At the r²SCAN with half a core hole level, a random O atom in InGaZnO₄ (amorphous, low density, 5.24 g/cm³) (free of defects) (remark: such values missed their lab check; a learned potential made the glass) shows a mean O K-edge absorption threshold energy over the 4 sites coordinated to 1 Ga and 2 Zn (defined at 0.25 Mb, 1 eV broadening, energy axis calibrated on the measured ZnO peak) of 532.30 eV, a mean O K-edge absorption threshold energy over the 3 sites coordinated to 2 In and 1 Ga (defined at 0.25 Mb, 1 eV broadening, energy axis calibrated on the measured ZnO peak) of 531.79 eV, a mean O K-edge absorption threshold energy over the 7 sites coordinated to 2 In and 2 Zn (defined at 0.25 Mb, 1 eV broadening, energy axis calibrated on the measured ZnO peak) of 531.75 eV, a mean O K-edge absorption threshold energy over the 6 sites coordinated to 1 In and 2 Ga (defined at 0.25 Mb, 1 eV broadening, energy axis calibrated on the measured ZnO peak) of 532.26 eV, a site-averaged O K-edge XANES onset energy (13 sites with 1 In, 1 Ga, and 1 Zn nearest neighbors, 0.25 Mb cross-section criterion, 1 eV broadening, energy scale aligned with the measured ZnO peak) of 531.84 eV and a site-averaged O K-edge XANES onset energy (3 sites with 1 In, 1 Ga, and 2 Zn nearest neighbors, 0.25 Mb cross-section criterion, 1 eV broadening, energy scale aligned with the measured ZnO peak) of 532.06 eV.